Q: What does HSE06 give for H interstitial in amorphous In-Ga-Zn-O (In:Ga:Zn = 2:1:1) (mean of 6 sites, each with 2 In nearest neighbours) (remark: a learned potential made the glass; not checked against measurements; in r2SCAN it would probably ionise first at some sites)?
A: The smallest activation energy for an elementary H jump between metal cations, charge state -1 is 0.66 eV.

Task: estimate the r2SCAN result for a substitutional chlorine impurity (Cl_O) in low-density (5.24 g cm⁻³) amorphous InGaZnO4 (site-averaged) (remark: a learned potential made the glass; not checked against measurements; only 4 of 8 sites gave a value; a lower hop is often missed; one hop doesn't show how mobile it is; the sites that gave a value needn't be typical).
Answer: lowest single-hop migration barrier of Cl, charge +1 1.41 eV